Computed values

Compound	Symmetry	System	Functional	Remark	Result
SrNbO3	Pnma	after r2SCAN structural relaxation, unit cell with a < c < b	PBEsol + Boltzmann transport with a constant mean free path	the same calculation in r2SCAN missed its lab check	apparent carrier density from the size of the mean Hall coefficient at 295 K 2.02 ×10²² cm⁻³; Hall mobility at 295 K per nm of mean free path 2.08 cm²/(V s)
α-quartz silica	P3_221	Mg_Si-V_O complex, charge +1, spin 1/2, about C1 symmetry, nucleus: O with 1 Si at 1.67 Å and 1 Mg at 1.96 Å, with the most spin	DFT-HSE06	HSE06, which gave the structure, may spread the hole too far	net p spin on the atom (in its PAW sphere) 0.665 electrons
underdense amorphous InGaZnO4 of density 4.75 g/cm³	-	O atom (bonded to 2 In and 1 Zn; 3.67 Å from the defect) at an O vacancy holding one H (charge -1; as H on metal; the missing O was bonded to 1 In, 1 Ga and 2 Zn; nearest metals Zn at 1.7 Å, Ga at 2.0 Å, Zn at 2.3 Å, In at 2.5 Å and Zn at 3.2 Å)	DFT-r2SCAN	not checked against measurements; a learned potential made the glass; it may ionize in a larger cell; metals trap two of the electrons, and in HSE06 such forms are almost never as stable as charge +1; without the cell's charged background, about 0.2 eV higher per unit of positive charge; with the core hole its sign may differ	initial-state O 1s binding-energy shift (relative to its element's mean in the defect-free film) -0.19 eV; initial-state O 1s binding-energy shift (relative to the same atom without the defect) -0.09 eV
Si(NH2)3–NHSi(CH3)3 + H2O (aqueous Si–N cleavage, SiCN cluster model)	-	microsolvated by 3 additional waters, in pure water, associative channel	PBE0-D3(BJ)/SMD//B3LYP-D4	this method missed its lab check; ωB97M-V's Si-N barriers are far below those from measured etch rates	Gibbs energy barrier at 25 °C (largest rise from the reactants or any minimum reached first) 72.9 kJ/mol; log10 of the Eyring rate per bond in s⁻¹ (25 °C, in pure water) 0.0
Cl* + H2* → H* + HCl* on Cu(111)	-	-	harmonic transition-state theory on rev-vdW-DF2	this method missed its lab check on barriers	log10 of the forward rate constant in s⁻¹ (200 °C, per site at unit coverages) -0.1; log10 of the forward rate constant in s⁻¹ (300 °C, per site at unit coverages) 1.6; log10 of the forward rate constant in s⁻¹ (400 °C, per site at unit coverages) 2.8; log10 of the backward rate constant in s⁻¹ (300 °C, per site at unit coverages) 10.0
gas-phase dissociative ionization e⁻ + AlMe2(OSiH3) → AlMe(OSiH3)⁺ + CH3 + 2 e⁻	-	-	CCSD(T)//ωB97X-D3(BJ)	not checked against measurements	thermochemical threshold energy at 0 K 10.07 eV
free-standing 1T-HfS2 monolayer with Si at the S site	-	-	dielectric-dependent range-separated hybrid r2SCAN	such values missed their lab check	transition level above valence band (0/-1) 2.04 eV; transition level below conduction band (0/-1) 1.02 eV; transition level relative to the vacuum level (0/-1) -5.46 eV; transition level above valence band (-1/-2) 2.51 eV; transition level below conduction band (-1/-2) 0.54 eV; transition level relative to the vacuum level (-1/-2) -4.98 eV
formation of [CeF(OH)(H2O)5]⁺(aq) from [CeF(H2O)7]²⁺(aq) with release of H⁺ and H2O into solution	-	-	LC-ωPBE-D3(BJ)/SMD//B3LYP-D4 with no outer waters and a literature proton hydration energy	the same calculation in ωB97M-V/SMD missed its lab check; the method's mean absolute error on like measurements is 4.1 log units	pKa at 25 °C 12.8
scission of surface-bound Rh(C2H4)(CO)2 into surface-bound Rh(CO)2 and C2H4 on Rh(111)	-	-	rev-vdW-DF2	DFT didn't follow the whole path	Rh-C distance in the transition state (breaking bond) 2.11 Å; magnitude of the transition state's imaginary frequency (rigid slab) 177 cm-1; net Bader charge on the adsorbate in the transition state -0.37 e; zero-point correction to the forward barrier -0.06 eV
hexagonal molybdenum phosphide	-	geometry optimized at the r²SCAN level	LAK	-	product ρλ of resistivity and mean free path (constant mean free path, along a) 13.3 ×10⁻¹⁶ Ω m²; product ρλ of resistivity and mean free path (constant mean free path, along c) 9.30 ×10⁻¹⁶ Ω m²; product ρλ of resistivity and mean free path (constant mean free path, from the conductivity's mean over directions) 11.6 ×10⁻¹⁶ Ω m²
clean surface of amorphous HfO2	-	reaction Hf* + 4 Htfac(g) → Hf vacancy holding 4 H + Hf(tfac)4(g) (tfac = trifluoroacetylacetonate) at a top Hf atom (originally bonded to 5 O), 1.19 nm^2 surface supercell	r2SCAN+rVV10	this method missed its lab check on which materials etch; one patch of a glass that a learned potential made	overall reaction energy per atom removed -4.31 eV
β-Si3N4	P63/m	Al migration by the interstitial mechanism, path: the lowest for long-range travel along one line, charge +3	DFT-PBEsol	not checked against measurements	migration barrier 0.23 eV; migration volume (positive if pressure raises the barrier) 0.7 Å³; slope of the migration barrier with tensile biaxial strain in the (001) plane -39 meV/%; slope of the migration barrier with tensile strain under uniaxial stress along [100] -11 meV/%
bare (100)-oriented Ge surface reconstructed into a p(2×2) pattern of tilted dimers	-	reaction B2H6 → B2H5* + H*, 1.28 nm² surface unit cell, gas-phase pressure of 10 Pa	transition-state theory on optB88-vdW//r2SCAN+rVV10	r2SCAN+rVV10 missed its lab check on sticking probabilities; a lower path may exist; other bonds change too; the product can fall back, so it assumes a further step that takes 1 s	log10 of the net rate per site in s⁻¹, ignoring competing reactions (150 °C) -1.8; log10 of the net rate per site in s⁻¹, ignoring competing reactions (250 °C) -2.5; log10 of the net rate per site in s⁻¹, ignoring competing reactions (350 °C) -3.9; log10 of the net rate per site in s⁻¹, ignoring competing reactions (450 °C) -4.9
the gas-phase oxidative addition CuCl + CH4 → CuH(CH3)Cl	-	-	transition-state theory with Eckart tunneling on CCSD(T)//ωB97X-D3(BJ)	the same calculation in ωB97M-V missed its lab check on rates; a large T1 diagnostic; needs a change of spin, so may be far slower; may be far slower at low pressure; a path in another spin may be far faster; its basis overbinds saddles with such heavy atoms, so the barrier is probably too low	log10 of the rate constant in cm³ molecule⁻¹ s⁻¹ (100 °C, triplet path, high-pressure limit) -58.5; log10 of the rate constant in cm³ molecule⁻¹ s⁻¹ (200 °C, triplet path, high-pressure limit) -48.4; log10 of the rate constant in cm³ molecule⁻¹ s⁻¹ (300 °C, triplet path, high-pressure limit) -41.7; log10 of the rate constant in cm³ molecule⁻¹ s⁻¹ (400 °C, triplet path, high-pressure limit) -36.9
monoclinic (P21/c) ZrO2 with Y on 6.25% of the cation sites, Ge on 3.12% of the cation sites and compensating vacancies on 1.56% of the O sites	-	stress-free, one quasi-random Zr29Y2GeO63 cell	DFT (LDA)	not checked against measurements	calculated band gap (counting any defect levels) 3.52 eV
freestanding (101)-oriented Hf0.5Zr0.5O2 thin film 8 cation layers thick, cut from the ferroelectric orthorhombic Pca2_1 phase	-	polar c axis, layer-by-layer Hf/Zr ordering, NH2⁻ and H⁺ adsorbed on the positive and negative faces respectively, each at 1 per 37 Å²	HSE06 on r2SCAN+rVV10 geometries	not checked against measurements; sensitive to the arrangement of H; the k-mesh can miss a band edge	electron affinity (from the bulk band edge, polarization's positive face) 1.60 eV; electron affinity (from the bulk band edge, polarization's negative face) 1.09 eV
gallium arsenide	-	F_As, defect charge of +2	DFT-r2SCAN	such values missed their lab check; one k-point can split like atoms by about 0.3 eV	initial-state As 3d binding-energy shift from the perfect crystal (mean over 4 atoms 3.5 Å from the defect's centre) 0.45 eV; initial-state As 3d binding-energy shift from the perfect crystal (one atom 3.9 Å from the defect's centre) 0.52 eV; initial-state As 3d binding-energy shift from the perfect crystal (one atom 4.0 Å from the defect's centre) 0.52 eV; initial-state As 3d binding-energy shift from the perfect crystal (mean over 2 atoms 4.1 Å from the defect's centre) 0.58 eV; initial-state As 3d binding-energy shift from the perfect crystal (mean over 2 atoms 4.7 Å from the defect's centre) 0.58 eV
formation of SnCl3 and CH3Cl from SnCl4 and CH3 via gas-phase abstraction	-	-	ωB97X-D3(BJ)	-	activation entropy at 298 K and 1 bar (from separated reactants, doublet path) -114.3 J/(mol K); zero-point contribution to the activation enthalpy (from separated reactants, doublet path) 10.8 kJ/mol
Pca2₁ Hf0.5Zr0.5O2 with 6.25% Ti on the cation sites	-	Hf15Zr15Ti2O64 SQS (one configuration), (111) film, in-plane strain +3% biaxial, single domain, long axis labelled 1, polarization axis labelled 3 with its sense taken from the fluorite parent	r2SCAN+rVV10	not checked against measurements; linear only in small strains	elastic constant C44 72 GPa; elastic constant C55 -202 GPa; elastic constant C66 76 GPa
Ca2MgPt2	Immm	(110) top surface, current in that plane and perpendicular to [1-11], single crystal with fully diffuse surfaces	r2SCAN + a Boltzmann size-effect model	not checked against measurements; its bulk resistivity comes from a calculation that missed its lab check	thin-film resistivity at 295 K (5 nm thick) 25.3 μΩ cm; thin-film resistivity at 295 K (10 nm thick) 17.9 μΩ cm; thin-film resistivity at 295 K (20 nm thick) 13.9 μΩ cm
bare α-Al2O3(0001)	-	Cl atom (bonded to Si; one of 2 alike) of intact adsorbed SiHCl3, coverage 0.73 per nm²	HSE06 ΔSCF on r2SCAN+rVV10 geometries	not checked against measurements; at best metastable, as a reacted form is lower; a bond of the surface opens	core-level Cl 2p3/2 binding-energy shift (relative to Cl bonded to Si in gaseous SiHCl3) -1.52 eV
ordered In0.125Al0.875N	Cm	Co_i, ordered phase of the alloy	DFT-r2SCAN	a lower state may be missing	unpaired electrons (charge +3) 0.0; unpaired electrons (charge +2) 1; unpaired electrons (charge +1) 2; unpaired electrons (charge 0) 1; unpaired electrons (charge -1) 0.0; local moment on the Co atom (charge +2, in its PAW sphere) 0.89 μB
Pt5ZnP	P4/mmm	geometry optimized at the r²SCAN level	LAK + Boltzmann transport with a constant mean free path	the same calculation in r2SCAN missed its lab check	apparent carrier density from the size of the mean Hall coefficient at 295 K 1.50 ×10²² cm⁻³; Hall mobility at 295 K per nm of mean free path 2.80 cm²/(V s)
bromine transfer from adsorbed SiHBr2 to the Si-terminated (10-11) surface of hexagonal MoSi2 to form adsorbed SiHBr	-	-	harmonic transition-state theory on RPBE//rev-vdW-DF2	the surface itself rearranges; an earlier saddle may be higher	log10 of the forward rate constant in s⁻¹ (200 °C) 10.3; log10 of the forward rate constant in s⁻¹ (300 °C) 10.7; log10 of the forward rate constant in s⁻¹ (400 °C) 10.9; log10 of the backward rate constant in s⁻¹ (300 °C, per site at unit coverages) 4.8
(Mg, Hf)-codoped w-AlN with Mg on 16.7% and Hf on 16.7% of cation sites	-	film orientation (0001), -1% biaxial strain, Al32Mg8Hf8N48 simulation cell, one quasi-random structure	r2SCAN+rVV10	this method missed its lab check	electromechanical coupling kt² 13.9 %
H-decorated W_In defect in the near-interface region of a-Al2O3 on bixbyite In2O3(001)	-	in bixbyite In2O3, 0.9 Å from interface 1	DFT-HSE06	one site in one model; shallow levels aren't counted; the passivant doesn't stay bonded at the defect; its depth differs with its charge	stable charge with the Fermi level at the VBM of bixbyite In2O3 4 e; stable charge with the Fermi level at the CBM of bixbyite In2O3 3 e
single-layer SnS sheet with the SnS-type lattice	-	at +2% biaxial strain, in a form with the cell's two metals shifted opposite ways, on the polar form's lattice	DFT-r2SCAN	not checked against measurements	energy relative to the polar form 108.20 meV per 4-atom cell
amorphous Ga-Zn-O with Ga:Zn = 1:1	-	Zn atom (neighbours O at 2.03, 2.03, 2.03 and 2.18 Å; H at 1.81 Å; nearest metal Ga at 3.03 Å; 1.81 Å from the defect) at interstitial H (charge 0; as H on metal; nearest metals Zn at 1.7 Å, Zn at 1.8 Å, Ga at 3.2 Å, Ga at 3.3 Å and Ga at 3.3 Å)	LAK on r2SCAN geometries	a learned potential made the glass; the structure isn't a minimum in HSE06; the isotropic part lacks core polarization; this form is never the stable one in HSE06	isotropic ⁶⁷Zn hyperfine coupling 4.7 MHz; principal ⁶⁷Zn hyperfine value (smallest in size) -0.1 MHz; principal ⁶⁷Zn hyperfine value (middle in size) -5.1 MHz; principal ⁶⁷Zn hyperfine value (largest in size) 19.3 MHz
tetragonal barium titanate	P4mm	As_Ba	G0W0@r2SCAN + r2SCAN relaxation energies	the perfect host is probably unstable at 0 K; a charge may not be stable; the carriers may be the host's own; the host's gap is unsure; not converged with the cell's size; not checked against measurements	transition level above valence band (+3/+2) -0.03 eV
product complex of the gas-phase protolysis MoH2Cp2 + N2H4 → MoH2(NH2NH)Cp + CpH	-	spin singlet	r2SCAN-D4//ωB97X-D3(BJ)	not checked against measurements	enthalpy at 298 K relative to the separated reactants 69.2 kJ/mol
(010)-oriented β-Ga2O3 with a hydroxylated surface (5.8 terminal and 5.8 bridging OH/nm² before exchange) on which chlorine has displaced 5.8 OH/nm²	-	reaction OH(surface) + HCl(g) → Cl(surface) + H2O(g), 1.37 nm^2 surface supercell	HSE06//r2SCAN+rVV10	not checked against measurements	mean reaction energy (from zero up to this coverage) -0.35 eV; mean reaction energy (from 2.9 per nm² up to this coverage) -0.12 eV
the gas-phase dissociation WO2(OMe) → WO(OMe) + O	-	-	PBE0-D3(BJ)//ωB97X-D3(BJ)	not checked against measurements	bond dissociation energy at 0 K 7.06 eV